Q: What does r2SCAN+rVV10 give for monoclinic Sc3YB2N6 [Cm, monoclinic] (-2% biaxial strain parallel to (100))?
A: The theoretical band gap is 2.29 eV.

Q: What does LDA give for orthorhombic ordered HgTe0.5S0.5 [Fmmm, orthorhombic]?
A: The N(E) within ~0.2 eV of EF is 0.495 states/eV per atom.

Task: estimate the PBE result for trigonal In2Ga3AlSb6 [P3m1, trigonal].
Answer: average volume per atom 32.2 Å^3/atom

Q: What does PBEsol give for trigonal CaMg2AsBi [P3m1, trigonal]?
A: The electron effective mass m* is 0.08 m0.

Task: estimate the PBEsol+D3(BJ) result for hexagonal gallium monoarsenide (GaAs) [P6_3/mmc, hexagonal].
Answer: N(E) within ~0.2 eV of EF 0.398 states/eV per atom and mean magnitude of the group velocity on the Fermi surface 9.315 10⁵ m/s

Q: What does PBEsol give for Ni2In-type Cu2In?
A: The enthalpy of formation is 0.07 eV per atom.
As measured, it has a formation enthalpy of -24 kJ/mol (η).

Q: What does HSE06 give for cubic HgSe2 [Pa-3, cubic] (remark: doubtful: the step to a band edge, which was taken from another method's bands, may not hold here)?
A: The theoretical band gap is 0.00 eV.

Q: What does LDA (VWN) give for cubic perovskite yttrium monoaluminate (at 5 gigapascals)?
A: The theoretical band gap is 2.81 eV.